Relaxed structures from a DFT study of an In vacancy near the interface of Al2O3 on As-terminated In0.5Ga0.5As(001)

They can include metastable forms and reference structures, such as a clean host or a free molecule. Learned potentials proposed many of the starting structures, and made any amorphous part.

A periodic cell (Al58As56Ga24H4In23O81, charge +3), relaxed in r2SCAN:
246
Lattice="11.849 0 0 0 11.7451 0 -0.5169 -0.4714 31.2563" pbc="T T T"
As 8.06 2.068 0.23
As 4.189 4.718 0.186
As 0.727 6.333 0.214
As 0.934 0.772 0.289
As 8.117 7.803 0.269
As 10.606 4.794 0.354
H 5.243 5.8 0.37
As 9.609 9.777 0.581
As 3.311 9.541 0.845
Ga 2.929 0.123 1.367
In 11.708 8.427 1.463
In 11.77 2.791 1.606
In 5.854 3.053 1.616
In 5.734 8.756 1.612
Ga 8.56 0.056 1.761
Ga 2.594 5.657 1.809
Ga 9.109 6.021 1.878
As 4.239 1.438 3.006
As 7.513 4.454 3.111
As 4.201 7.099 3.126
As 10.156 1.359 3.247
As 7.277 10.219 3.173
As 1.419 4.14 3.275
As 10.325 7.432 3.477
As 11.673 11.53 4.484
In 5.715 -0.044 4.627
Ga 2.83 2.739 4.643
Ga 8.729 2.869 4.659
In 5.801 5.688 4.7
Ga 8.752 8.862 4.698
In 11.758 5.667 4.762
Ga 3.144 8.33 4.928
As 1.272 1.233 5.991
As 7.312 1.428 6.088
As 4.163 4.208 6.144
As 7.356 7.32 6.089
As 4.135 10.198 6.088
As 10.165 10.383 6.096
As 10.038 4.314 6.159
As 1.456 7.185 6.205
Ga 8.703 0.023 7.589
In 11.644 2.799 7.583
Ga 2.829 5.693 7.647
Ga 8.672 5.826 7.602
In 5.763 8.736 7.642
In 11.69 8.758 7.607
Ga 2.686 11.574 7.588
In 5.751 2.814 7.686
As 4.096 1.304 9.031
As 1.411 4.256 9.037
As 4.168 7.205 9.045
As 10.057 7.276 9.033
As 7.385 10.239 9.027
As 10.07 1.38 9.085
As 7.335 4.35 9.078
As 1.415 10.158 9.119
Ga 2.778 2.807 10.529
Ga 8.715 2.873 10.529
In 11.628 5.74 10.513
In 5.753 -0.106 10.566
In 11.654 -0.098 10.584
In 5.714 5.768 10.604
Ga 2.797 8.631 10.551
Ga 8.704 8.751 10.553
As 1.39 1.413 11.993
As 7.353 1.438 11.985
As 4.125 4.248 12.031
As 10.082 4.253 12.023
As 1.371 7.187 11.973
As 7.322 7.269 11.993
As 4.202 10.073 11.966
As 10.073 10.187 12.04
Ga 2.804 -0.138 13.294
Ga 8.664 5.743 13.404
Ga 8.745 0.011 13.476
Ga 2.671 5.682 13.47
In -0.184 8.667 13.51
In -0.175 2.826 13.605
In 5.794 2.86 13.564
In 5.761 8.666 13.607
As 4.136 1.265 14.779
As 1.434 10.272 14.793
As 4.01 7.126 14.903
As 9.974 7.158 14.87
As 7.409 10.302 14.886
As 7.318 4.445 15.041
As 10.115 1.365 15.123
As 1.384 4.278 15.128
Ga 8.78 8.803 16.312
Ga 2.849 8.869 16.251
In 5.612 -0.183 16.377
Ga 2.773 2.546 16.4
Ga 8.693 2.953 16.468
In 11.52 5.8 16.5
In -0.094 -0.212 16.601
In 5.508 5.737 16.576
As 0.759 7.996 17.482
As 6.584 7.981 17.503
H 8.415 0.342 17.717
As 4.541 3.536 17.747
As 2.116 0.603 17.768
As 7.309 1.382 17.754
As 4.658 9.602 17.844
As 10.642 9.488 17.913
As 9.98 4.508 18.242
H 1.101 7.729 18.934
Al 2.989 3.968 19.445
O 9.579 -0.248 19.73
O 1.384 4.67 19.774
O 6.849 5.901 19.83
Al -0.182 3.745 19.88
Al 6.892 7.842 19.912
O -0.017 1.956 19.966
Al 8.608 5.709 19.965
Al 1.562 1.055 20.076
Al 7.447 1.747 20.187
O 6.907 9.613 20.19
O 4.49 0.346 20.31
O 8.754 7.483 20.388
Al 10.383 1.044 20.482
O 9.119 2.331 20.517
Al 8.305 10.664 20.507
O 3.798 5.161 20.579
Al 5.601 10.821 20.632
O 2.733 2.505 20.659
O 6.076 2.796 20.706
Al 4.484 1.956 20.764
O 7.104 0.169 20.946
Al 5.45 5.748 20.888
Al 2.104 5.835 21.073
O 5.427 7.514 21.106
O 1.142 -0.129 21.273
O 2.599 7.507 21.455
O 11.138 3.849 21.616
O 8.721 4.947 21.591
Al 9.826 8.238 21.65
O 0.358 6.373 21.657
O -0.322 8.883 21.845
O 9.11 9.865 21.87
Al 9.321 3.317 22.013
Al 4.113 8.309 22.034
O 4.704 10.03 22.024
O 10.487 0.727 22.267
O 6.22 5.124 22.42
Al 1.041 7.838 22.438
Al 0.652 10.388 22.352
O 4.404 2.628 22.51
Al 6.162 3.321 22.462
O 1.979 4.753 22.533
O 7.777 2.546 22.644
Al 2.699 3.177 22.718
Al 0.178 4.965 22.676
Al 7.905 5.883 22.909
O 9.249 7.153 22.975
O 1.914 9.385 23.062
Al 9.742 10.866 23.177
Al 11.405 1.836 23.321
O 1.237 2.397 23.301
Al 4.772 10.962 23.58
O 10.086 2.981 23.681
O 5.884 0.721 23.752
O 4.069 7.713 23.753
O 11.405 10.714 23.804
O 8.465 -0.001 23.994
Al 7.471 1.456 23.997
O 3.521 0.49 24.142
O 1.153 7.325 24.176
O 6.093 3.144 24.324
O 7.068 7.027 24.276
Al 4.629 1.92 24.426
O 8.295 4.843 24.377
O 11.431 5.154 24.374
O 6.108 9.973 24.368
O 9.05 9.411 24.539
O 3.21 3.261 24.623
Al 8.803 7.692 24.615
Al 2.549 8.56 24.588
Al 5.369 7.186 24.814
Al 9.928 4.28 24.893
O 3.749 9.948 24.886
Al 7.703 10.418 24.922
O -0.039 1.377 25.005
Al 6.643 4.645 25.083
Al 1.533 2.35 25.202
O 5.066 5.48 25.282
Al -0.129 -0.315 25.374
Al 0.727 6.115 25.418
Al 3.006 -0.327 25.694
O 7.918 1.651 25.788
Al 3.551 4.599 25.788
O 9.622 6.957 25.935
O 2.407 5.876 25.984
Al 5.31 9.84 25.99
O 1.338 10.704 25.97
O 2.451 1.263 26.315
O 4.963 1.888 26.26
O 0.994 3.614 26.267
O 9.841 3.45 26.444
O 5.312 8.092 26.372
O 2.208 8.396 26.366
O 10.341 0.025 26.485
Al 9.553 1.657 26.56
O 7.111 10.251 26.577
Al 6.573 2.319 26.722
O 6.803 4.092 26.737
O 4.383 11.038 26.947
O 0.241 6.642 27.143
Al 10.341 7.679 27.339
O 11.153 9.257 27.31
O 3.573 3.804 27.42
Al 1.137 9.515 27.376
Al 3.551 1.989 27.513
Al 2.207 6.959 27.506
Al 1.11 3.571 27.992
Al 10.667 10.853 27.989
Al 5.199 7.619 28.1
O 8.536 8.41 28.219
Al 7.746 9.983 28.199
Al 9.687 3.687 28.281
Al 6.752 4.844 28.322
O 3.862 6.493 28.271
O 9.406 1.896 28.354
O 6.922 1.983 28.4
O 0.497 11.108 28.44
O 6.606 6.594 28.468
O 11.352 4.108 28.624
O 1.889 2.094 28.669
O 1.762 5.196 28.667
O 1.796 8.417 28.727
O 9.082 11.074 28.72
Al 4.771 11.165 28.691
O 8.448 4.881 28.767
O 4.482 1.299 28.92
Al 3.63 4.832 28.927
Al -0.035 5.824 28.916
O 10.261 6.75 28.876
O 4.677 9.104 28.945
O 6.586 11.099 29.017
Al 8.42 6.824 29.103
Al 8.039 0.777 29.16
O 5.448 4.072 29.217
O 3.005 11.027 29.313
Al 1.584 0.444 29.37
Al 5.706 2.333 29.655
Al 3.02 9.267 29.696
H 9.393 9.542 30.385

A periodic cell (Al58As56Ga24H4In23O81, charge +2, net moment 1 μB), relaxed in r2SCAN:
246
Lattice="11.849 0 0 0 11.7451 0 -0.5169 -0.4714 31.2563" pbc="T T T"
As 7.995 2.097 0.244
As 4.147 4.729 0.215
As 8.055 7.608 0.245
As 0.908 0.733 0.262
As 10.675 4.918 0.367
H 5.26 5.748 0.407
As 0.714 6.583 0.461
As 9.539 9.58 0.556
As 3.429 9.399 0.709
In 0.304 2.979 1.282
Ga 8.554 11.693 1.534
In 5.749 2.908 1.585
In 5.8 8.712 1.567
Ga 2.673 11.536 1.655
Ga 2.641 5.751 1.898
Ga 9.023 5.941 1.887
In 11.669 8.664 1.871
As 4.158 1.321 3.002
As 7.387 4.402 3.086
As 4.183 7.214 3.199
As 7.339 10.201 3.163
As 1.448 4.134 3.323
As 1.368 10.194 3.388
As 10.169 7.3 3.508
As 11.652 -0.039 4.593
In 5.703 11.641 4.591
Ga 2.871 2.685 4.653
In 5.731 5.75 4.715
Ga 2.832 8.646 4.737
Ga 8.733 8.818 4.738
In 11.738 5.681 4.774
Ga 8.407 3.168 4.923
As 1.408 1.162 6.087
As 7.351 1.33 6.084
As 7.364 7.271 6.149
As 4.2 10.148 6.14
As 10.268 10.27 6.12
As 4.197 4.162 6.158
As 10.091 4.289 6.237
As 1.507 7.155 6.182
Ga 8.809 -0.059 7.592
In 11.708 2.713 7.612
Ga 2.85 5.673 7.619
In -0.084 8.658 7.637
Ga 2.817 11.521 7.647
In 5.788 2.768 7.696
Ga 8.7 5.819 7.668
In 5.776 8.693 7.667
As 1.448 4.232 9.041
As 7.428 10.195 9.033
As 4.163 1.278 9.097
As 10.107 1.334 9.113
As 7.362 4.307 9.102
As 4.178 7.164 9.065
As 10.1 7.249 9.094
As 1.465 10.116 9.137
Ga 2.812 2.79 10.546
Ga 8.747 2.836 10.548
In 11.668 5.69 10.536
In -0.147 -0.147 10.594
In 5.821 -0.148 10.591
In 5.732 5.737 10.611
Ga 2.824 8.595 10.57
Ga 8.737 8.731 10.577
As 1.424 1.383 12.004
As 7.395 1.406 12.016
As 10.113 4.217 12.045
As 1.4 7.152 11.997
As 7.345 7.239 12.003
As 4.24 10.04 11.981
As 4.151 4.226 12.057
As 10.11 10.163 12.064
Ga 2.84 -0.169 13.3
Ga 8.689 5.718 13.411
Ga 8.787 -0.013 13.499
Ga 2.699 5.657 13.49
In -0.154 8.637 13.521
In -0.143 2.789 13.618
In 5.821 2.832 13.573
In 5.79 8.635 13.619
As 4.162 1.239 14.79
As 1.46 10.247 14.801
As 4.035 7.104 14.922
As 9.996 7.138 14.878
As 7.439 10.277 14.897
As 7.341 4.424 15.048
As 10.144 1.343 15.149
As 1.409 4.25 15.142
Ga 8.807 8.782 16.322
Ga 2.874 8.851 16.26
In 5.643 -0.204 16.382
Ga 2.797 2.517 16.408
Ga 8.713 2.938 16.476
In 11.544 5.781 16.499
In -0.065 -0.238 16.612
In 5.534 5.715 16.586
As 0.783 7.973 17.492
As 6.604 7.97 17.503
H 8.436 0.332 17.737
As 2.14 0.579 17.782
As 7.328 1.369 17.763
As 4.563 3.514 17.755
As 10.669 9.464 17.925
As 4.677 9.59 17.85
As 9.984 4.509 18.236
H 1.121 7.699 18.943
Al 2.999 3.962 19.435
O 9.599 -0.255 19.732
O 1.394 4.668 19.745
O 6.863 5.902 19.819
Al -0.173 3.743 19.856
Al 6.907 7.85 19.907
O -0.012 1.955 19.952
Al 8.62 5.715 19.962
Al 1.566 1.055 20.077
Al 7.452 1.751 20.194
O 6.924 9.622 20.183
O 4.511 0.356 20.307
O 8.764 7.489 20.393
Al 10.392 1.044 20.486
O 9.126 2.332 20.509
Al 8.321 10.67 20.514
O 2.733 2.504 20.649
O 3.807 5.17 20.557
Al 5.619 10.83 20.633
O 6.081 2.803 20.701
Al 4.487 1.966 20.759
Al 5.461 5.755 20.874
O 7.12 0.173 20.953
Al 2.115 5.848 21.039
O 5.442 7.522 21.087
O 1.139 -0.119 21.28
O 2.619 7.522 21.42
O 11.135 3.863 21.581
O 8.731 4.961 21.59
O 0.369 6.396 21.599
Al 9.835 8.246 21.655
O -0.318 8.896 21.849
O 9.113 9.869 21.879
Al 9.324 3.325 22
Al 4.131 8.321 22.014
O 4.72 10.041 22.018
O 10.488 0.732 22.268
O 6.228 5.136 22.404
Al 1.063 7.851 22.403
Al 0.644 10.404 22.366
O 4.4 2.653 22.499
Al 6.164 3.335 22.455
O 1.969 4.761 22.496
O 7.779 2.554 22.631
Al 0.169 4.991 22.621
Al 2.694 3.194 22.723
Al 7.914 5.902 22.907
O 9.268 7.166 22.985
O 1.915 9.397 23.049
Al 9.727 10.854 23.209
Al 11.397 1.839 23.326
O 1.228 2.409 23.304
Al 4.776 10.979 23.578
O 5.878 0.745 23.744
O 10.084 2.993 23.66
O 4.09 7.727 23.726
O 11.402 10.736 23.819
O 8.462 0.019 24.006
Al 7.464 1.475 23.997
O 3.517 0.517 24.121
O 1.218 7.286 24.108
O 7.076 7.051 24.244
O 6.1 3.156 24.309
O 11.429 5.165 24.313
Al 4.622 1.945 24.419
O 8.304 4.855 24.368
O 6.116 10.006 24.375
O 9.043 9.435 24.539
O 3.205 3.298 24.61
Al 8.795 7.714 24.622
Al 2.567 8.563 24.565
Al 5.381 7.196 24.794
Al 9.942 4.289 24.875
O 3.747 9.973 24.861
O -0.065 1.413 25.023
Al 7.701 10.447 24.959
Al 6.665 4.644 25.084
Al 1.509 2.397 25.198
O 5.099 5.488 25.27
Al 0.812 6.048 25.333
Al -0.147 -0.283 25.393
Al 2.997 -0.294 25.672
O 7.894 1.662 25.794
Al 3.593 4.614 25.792
O 2.478 5.907 25.953
O 9.558 6.963 25.963
Al 5.298 9.861 25.991
O 1.332 10.752 25.965
O 0.97 3.706 26.226
O 2.432 1.308 26.285
O 4.929 1.96 26.255
O 5.306 8.105 26.331
O 2.213 8.442 26.33
O 9.854 3.453 26.426
O 10.304 0.021 26.483
Al 9.53 1.659 26.569
O 7.088 10.277 26.602
Al 6.55 2.33 26.734
O 6.812 4.092 26.731
O 0.297 6.672 26.944
O 4.379 11.103 26.904
Al 10.589 7.537 27.228
O 11.135 9.233 27.273
Al 1.123 9.549 27.35
O 3.493 3.846 27.441
Al 3.499 2.03 27.515
Al 2.157 6.991 27.468
Al 1.093 3.649 27.966
Al 10.599 10.807 27.985
Al 5.197 7.629 28.059
O 9.368 1.932 28.349
Al 9.681 3.71 28.255
Al 6.741 4.841 28.319
O 3.824 6.535 28.262
Al 7.659 10.031 28.266
O 6.882 2.033 28.415
O 6.579 6.574 28.402
O 8.344 8.471 28.41
O 0.431 11.112 28.417
O 1.821 2.122 28.627
O 11.337 4.112 28.667
O 8.45 4.901 28.743
O 1.689 5.265 28.715
O 1.764 8.443 28.68
O 9.032 11.113 28.732
Al 4.729 11.223 28.661
O 10.313 6.764 28.826
O 4.681 9.151 28.84
O 4.431 1.346 28.906
Al 3.605 4.891 28.953
O 6.524 11.191 29.028
Al 8.412 6.839 29.054
Al 7.996 0.821 29.178
O 5.397 4.117 29.196
O 2.955 11.045 29.233
Al 1.53 0.457 29.332
Al -0.081 5.757 29.275
Al 3.031 9.278 29.617
Al 5.648 2.382 29.667
H 9.519 9.226 30.396

A periodic cell (Al58As56Ga24H4In23O81, charge +1), relaxed in r2SCAN:
246
Lattice="11.849 0 0 0 11.7451 0 -0.5169 -0.4714 31.2563" pbc="T T T"
As 7.927 2.374 0.103
As 4.156 4.68 0.205
As 0.917 0.699 0.265
As 8.085 7.638 0.255
As 10.639 4.871 0.379
H 5.276 5.686 0.422
As 0.689 6.548 0.508
As 9.515 9.661 0.578
As 3.461 9.377 0.705
In 0.256 2.925 1.303
In 5.768 2.783 1.574
In 5.844 8.736 1.592
Ga 2.668 11.49 1.671
Ga 9.07 0.246 1.868
Ga 2.65 5.707 1.878
Ga 8.993 5.912 1.892
In 11.578 8.639 1.877
As 4.159 1.254 3.034
As 7.352 4.357 3.089
As 7.443 10.195 3.132
As 4.182 7.19 3.179
As 1.456 4.086 3.316
As 1.346 10.132 3.382
As 10.14 7.242 3.539
In 5.745 11.534 4.561
As 11.647 11.649 4.604
Ga 2.865 2.63 4.654
In 5.707 5.713 4.707
Ga 2.827 8.599 4.725
Ga 8.669 8.766 4.734
In 11.739 5.63 4.759
Ga 8.388 3.135 4.915
As 1.402 1.116 6.098
As 7.337 1.286 6.08
As 4.194 10.105 6.136
As 10.243 10.212 6.119
As 4.178 4.124 6.159
As 10.087 4.244 6.233
As 1.496 7.114 6.179
As 7.343 7.209 6.169
Ga 8.802 -0.094 7.579
In 11.697 2.67 7.604
Ga 2.836 5.635 7.615
In -0.095 8.62 7.625
Ga 2.818 11.481 7.642
In 5.78 2.728 7.679
Ga 8.693 5.769 7.665
In 5.761 8.65 7.662
As 1.436 4.192 9.042
As 7.417 10.159 9.028
As 4.158 1.245 9.097
As 10.098 1.295 9.113
As 7.353 4.261 9.104
As 4.163 7.127 9.07
As 10.092 7.211 9.093
As 1.458 10.075 9.134
Ga 2.804 2.757 10.539
Ga 8.739 2.799 10.543
In 11.661 5.657 10.529
In 5.726 5.702 10.601
Ga 2.814 8.562 10.568
Ga 8.728 8.699 10.565
In -0.151 11.563 10.583
In 5.816 11.564 10.582
As 1.415 1.351 12.002
As 7.387 1.374 12.017
As 10.103 4.187 12.044
As 1.389 7.119 11.999
As 7.335 7.209 11.999
As 4.231 10.014 11.979
As 4.143 4.197 12.055
As 10.1 10.135 12.058
Ga 2.833 -0.193 13.298
Ga 8.681 5.691 13.403
Ga 8.782 -0.04 13.492
Ga 2.693 5.628 13.487
In -0.163 8.612 13.51
In -0.149 2.762 13.611
In 5.814 2.807 13.566
In 5.783 8.612 13.61
As 4.155 1.218 14.79
As 1.448 10.224 14.797
As 4.027 7.082 14.918
As 9.986 7.117 14.87
As 7.433 10.256 14.894
As 7.332 4.401 15.045
As 10.136 1.321 15.149
As 1.401 4.223 15.141
Ga 2.867 8.832 16.25
Ga 8.8 8.761 16.315
In 5.641 -0.221 16.38
Ga 2.792 2.495 16.41
Ga 8.705 2.918 16.472
In 11.538 5.764 16.486
In 5.531 5.7 16.58
In -0.071 11.487 16.608
As 0.775 7.954 17.487
As 6.594 7.961 17.499
H 8.427 0.324 17.75
As 2.13 0.559 17.784
As 7.318 1.36 17.772
As 4.555 3.505 17.755
As 4.663 9.576 17.843
As 10.661 9.443 17.92
As 9.973 4.509 18.23
H 1.108 7.672 18.939
Al 2.995 3.976 19.429
O 9.611 -0.245 19.73
O 1.391 4.687 19.735
Al -0.177 3.761 19.85
O 6.859 5.918 19.816
O -0.012 1.974 19.949
Al 6.905 7.868 19.901
Al 8.615 5.728 19.951
Al 1.562 1.07 20.072
Al 7.455 1.765 20.205
O 6.926 9.643 20.172
O 4.529 0.373 20.303
O 8.762 7.502 20.385
Al 10.398 1.055 20.49
O 9.132 2.343 20.51
O 3.805 5.192 20.542
Al 8.331 10.683 20.51
O 2.731 2.515 20.625
Al 4.484 1.986 20.748
O 6.082 2.818 20.698
Al 5.634 10.853 20.65
Al 5.456 5.776 20.869
O 7.136 0.186 20.967
Al 2.112 5.87 21.027
O 5.441 7.544 21.084
O 1.136 -0.099 21.28
O 2.621 7.545 21.408
O 11.132 3.893 21.569
O 8.729 4.977 21.577
O 0.369 6.42 21.59
Al 9.837 8.255 21.649
O -0.319 8.917 21.844
O 9.112 9.874 21.875
Al 9.329 3.345 21.997
Al 4.129 8.346 22.012
O 4.728 10.063 22.024
O 10.493 0.739 22.268
O 6.227 5.156 22.395
Al 1.068 7.877 22.392
Al 0.638 10.427 22.37
O 4.39 2.681 22.485
Al 6.161 3.354 22.451
O 1.968 4.787 22.482
O 7.78 2.573 22.62
Al 0.168 5.014 22.614
Al 2.689 3.223 22.736
Al 7.917 5.915 22.896
O 9.258 7.185 22.981
O 1.92 9.423 23.037
Al 9.721 10.84 23.222
Al 11.397 1.847 23.327
O 1.219 2.438 23.295
Al 4.775 11.004 23.587
O 5.874 0.778 23.725
O 10.091 3.011 23.651
O 4.086 7.753 23.72
O 11.396 10.738 23.827
O 8.456 0.02 23.997
Al 7.473 1.482 23.975
O 3.517 0.541 24.119
O 1.215 7.32 24.093
O 6.092 3.194 24.297
O 8.311 4.869 24.348
O 11.426 5.192 24.302
O 7.066 7.048 24.252
Al 4.616 1.975 24.41
O 6.115 10.041 24.387
O 9.035 9.443 24.535
O 3.193 3.324 24.6
Al 8.789 7.72 24.628
Al 2.563 8.593 24.567
Al 5.366 7.216 24.797
Al 9.945 4.304 24.876
O 3.746 9.999 24.862
O -0.053 1.415 25.011
Al 7.703 10.463 24.977
Al 6.662 4.691 25.062
Al 1.501 2.413 25.202
O 5.08 5.509 25.261
Al 0.798 6.093 25.321
Al -0.153 -0.272 25.403
Al 2.998 -0.268 25.677
O 7.901 1.696 25.753
Al 3.576 4.635 25.794
O 2.459 5.926 25.94
O 9.555 6.979 25.968
Al 5.298 9.885 26.006
O 1.334 10.768 25.96
O 4.913 2.008 26.233
O 0.951 3.715 26.225
O 2.431 1.331 26.286
O 5.299 8.127 26.326
O 2.214 8.461 26.329
O 9.853 3.473 26.427
O 10.295 0.047 26.483
Al 9.511 1.684 26.585
O 7.092 10.284 26.616
Al 6.546 2.375 26.675
O 6.824 4.137 26.704
O 0.286 6.721 26.914
O 4.384 11.138 26.903
Al 10.577 7.563 27.245
O 11.13 9.264 27.272
O 3.452 3.87 27.438
Al 1.119 9.569 27.351
Al 3.495 2.056 27.523
Al 2.136 7.004 27.474
Al 1.097 3.678 27.965
Al 10.594 10.835 27.996
Al 5.185 7.649 28.058
O 3.817 6.551 28.248
O 6.873 2.01 28.319
Al 9.681 3.73 28.268
Al 6.75 4.891 28.294
Al 7.67 10.04 28.286
O 9.365 1.957 28.355
O 6.583 6.621 28.398
O 8.391 8.488 28.394
O 0.433 11.142 28.408
O 1.816 2.143 28.629
O 11.34 4.125 28.679
O 8.457 4.941 28.724
O 1.672 5.311 28.709
O 1.762 8.471 28.68
O 9.025 11.142 28.735
Al 4.734 11.267 28.668
O 10.336 6.778 28.844
O 4.675 9.171 28.825
O 4.443 1.385 28.901
Al 3.611 4.91 28.958
O 6.52 11.191 29.042
O 5.392 4.157 29.133
Al 8.428 6.868 29.081
Al 7.96 0.84 29.187
O 2.961 11.072 29.235
Al 1.531 0.479 29.341
Al -0.087 5.755 29.334
Al 5.703 2.435 29.621
Al 3.037 9.302 29.618
H 9.653 9.153 30.469

A periodic cell (Al58As56Ga24H4In23O81, charge -1), relaxed in r2SCAN:
246
Lattice="11.849 0 0 0 11.7451 0 -0.5169 -0.4714 31.2563" pbc="T T T"
As 7.926 2.325 0.142
As 4.123 4.641 0.192
As 8.066 7.677 0.225
As 0.764 0.768 0.391
H 5.23 5.662 0.407
As 10.601 4.742 0.451
As 9.556 9.65 0.533
As 0.618 6.443 0.574
As 3.437 9.423 0.749
In 5.827 8.749 1.612
In 5.787 2.83 1.655
Ga 2.582 11.55 1.665
Ga 9.099 0.203 1.842
Ga 8.938 5.913 1.8
Ga 2.598 5.62 1.883
In 11.581 8.607 1.895
In 11.304 2.649 2.008
As 4.182 1.234 3.044
As 7.408 4.388 3.069
As 4.196 7.136 3.139
As 7.483 10.18 3.112
As 1.401 4.014 3.287
As 1.38 10.098 3.383
As 10.142 7.169 3.51
Ga 9.207 2.913 4.138
Ga 2.88 2.647 4.621
In 5.879 11.61 4.589
As 11.686 11.594 4.604
In 5.783 5.693 4.655
Ga 2.91 8.595 4.686
Ga 8.73 8.732 4.694
In -0.02 5.629 4.783
As 7.63 1.412 5.839
As 1.44 1.104 6.08
As 4.243 4.118 6.121
As 10.109 4.218 6.128
As 7.387 7.2 6.144
As 4.275 10.125 6.091
As 10.287 10.167 6.117
As 1.584 7.137 6.17
Ga 8.818 -0.058 7.452
In 5.976 2.696 7.473
In 11.723 2.713 7.517
Ga 2.909 5.625 7.58
Ga 8.77 5.723 7.572
In -0.031 8.609 7.608
In 5.817 8.658 7.62
Ga 2.888 11.487 7.598
As 4.279 1.284 8.987
As 10.147 1.292 9.044
As 1.493 4.181 9.003
As 7.414 4.243 9.046
As 4.223 7.132 9.047
As 7.482 10.175 8.978
As 10.138 7.188 9.051
As 1.524 10.083 9.109
Ga 2.892 2.752 10.459
Ga 8.798 2.785 10.481
In -0.135 5.645 10.478
In 5.793 5.683 10.538
Ga 2.867 8.564 10.533
Ga 8.788 8.7 10.5
In -0.105 11.581 10.52
In 5.864 11.575 10.505
As 1.482 1.358 11.948
As 4.284 10.033 11.942
As 7.434 1.372 11.979
As 4.196 4.2 12.018
As 10.149 4.181 12.008
As 1.435 7.113 11.968
As 7.39 7.206 11.953
As 10.153 10.143 12.017
Ga 2.878 -0.186 13.262
Ga 8.824 -0.042 13.449
Ga 8.728 5.689 13.363
In 5.858 2.802 13.522
Ga 2.738 5.625 13.451
In -0.121 8.61 13.464
In 5.833 8.615 13.55
In -0.096 2.761 13.561
As 4.193 1.225 14.775
As 10.026 7.117 14.846
As 1.487 10.225 14.763
As 4.071 7.095 14.882
As 7.477 10.253 14.867
As 7.368 4.404 15.019
As 10.174 1.33 15.119
As 1.438 4.22 15.121
Ga 2.905 8.836 16.218
In 5.683 -0.226 16.347
Ga 8.839 8.76 16.292
Ga 2.825 2.495 16.399
Ga 8.733 2.921 16.449
In 5.564 5.712 16.546
In 11.566 5.761 16.468
In -0.042 11.485 16.565
As 0.807 7.957 17.468
As 6.627 7.966 17.5
H 8.449 0.342 17.769
As 2.135 0.562 17.776
As 7.336 1.374 17.769
As 4.562 3.544 17.753
As 4.694 9.584 17.826
As 10.694 9.448 17.899
As 9.982 4.534 18.244
H 1.143 7.677 18.92
Al 2.992 3.987 19.428
O 9.618 -0.237 19.757
O 1.388 4.7 19.755
O 6.859 5.929 19.837
Al -0.183 3.778 19.869
Al 6.903 7.875 19.908
O -0.023 1.99 19.958
Al 8.618 5.739 19.974
Al 1.552 1.079 20.058
Al 7.443 1.776 20.206
O 6.926 9.649 20.196
O 4.525 0.374 20.333
O 8.762 7.515 20.403
Al 10.393 1.073 20.515
O 9.116 2.354 20.538
Al 8.331 10.694 20.526
O 2.728 2.509 20.567
O 3.798 5.203 20.555
O 6.065 2.812 20.724
Al 5.634 10.859 20.674
Al 4.458 1.99 20.77
Al 5.449 5.786 20.881
O 7.135 0.197 20.975
Al 2.107 5.879 21.042
O 5.433 7.554 21.095
O 1.118 -0.083 21.281
O 2.616 7.556 21.423
O 11.125 3.903 21.593
O 8.719 4.991 21.606
O 0.362 6.432 21.608
Al 9.827 8.267 21.673
O -0.328 8.93 21.853
O 9.104 9.888 21.897
Al 9.314 3.356 22.028
Al 4.124 8.353 22.035
O 4.724 10.07 22.048
O 10.487 0.764 22.295
O 6.21 5.162 22.408
Al 1.063 7.897 22.398
Al 0.623 10.447 22.383
O 4.352 2.704 22.496
Al 6.138 3.359 22.472
O 1.963 4.813 22.509
Al 0.157 5.029 22.64
O 7.765 2.592 22.656
Al 2.685 3.27 22.835
Al 7.894 5.925 22.927
O 9.242 7.198 23.002
O 1.911 9.446 23.046
O 1.206 2.474 23.335
Al 9.702 10.851 23.251
Al 11.385 1.872 23.357
Al 4.754 11.017 23.613
O 5.851 0.796 23.735
O 10.08 3.036 23.684
O 4.072 7.762 23.742
O 11.378 10.74 23.846
O 8.435 0.037 24.017
Al 7.448 1.5 24.009
O 1.2 7.351 24.099
O 3.498 0.554 24.154
O 6.06 3.202 24.313
O 11.412 5.211 24.325
O 7.046 7.077 24.259
O 8.283 4.882 24.383
O 6.095 10.066 24.415
Al 4.6 1.979 24.461
O 3.186 3.341 24.648
Al 8.77 7.735 24.65
Al 2.544 8.613 24.596
O 9.014 9.46 24.552
Al 5.35 7.224 24.826
Al 9.927 4.325 24.922
O 3.727 10.012 24.883
O -0.061 1.403 25.023
Al 7.684 10.48 25.004
Al 6.639 4.677 25.106
Al 1.471 2.409 25.255
O 5.065 5.517 25.295
Al 0.766 6.148 25.335
Al -0.178 -0.278 25.434
Al 2.979 -0.261 25.718
O 7.863 1.697 25.788
Al 3.554 4.651 25.851
O 2.417 5.926 25.954
O 9.546 6.984 25.974
Al 5.281 9.896 26.04
O 1.315 10.772 25.985
O 2.416 1.335 26.321
O 4.891 2.01 26.271
O 0.914 3.694 26.275
O 5.274 8.138 26.348
O 2.199 8.466 26.356
O 10.273 0.061 26.51
O 9.82 3.478 26.463
Al 9.475 1.691 26.628
O 7.075 10.286 26.637
Al 6.517 2.362 26.743
O 6.799 4.124 26.741
O 0.25 6.768 26.908
O 4.358 11.138 26.937
Al 10.533 7.585 27.285
O 11.109 9.287 27.295
Al 1.099 9.582 27.392
O 3.424 3.872 27.478
Al 2.084 6.999 27.516
Al 3.447 2.054 27.593
Al 1.062 3.683 28.014
Al 10.578 10.853 28.041
Al 5.14 7.652 28.084
Al 9.652 3.722 28.336
Al 6.727 4.906 28.326
O 3.783 6.542 28.257
O 8.419 8.471 28.34
Al 7.661 10.021 28.306
O 6.848 1.99 28.375
O 9.337 1.951 28.389
O 6.551 6.636 28.398
O 0.412 11.162 28.451
O 1.794 2.148 28.673
O 11.31 4.119 28.716
O 8.432 4.952 28.745
O 1.623 5.34 28.718
O 1.729 8.477 28.708
Al 4.696 11.258 28.715
O 4.619 9.173 28.845
O 8.998 11.136 28.753
O 4.427 1.38 28.939
O 10.326 6.77 28.871
Al 3.588 4.91 29.003
Al 8.42 6.878 29.117
O 6.491 11.153 29.062
Al 7.93 0.818 29.244
O 5.381 4.154 29.151
O 2.916 11.087 29.282
Al -0.131 5.73 29.426
Al 1.463 0.499 29.466
Al 5.678 2.436 29.691
Al 2.988 9.313 29.671
H 9.735 9.107 30.442
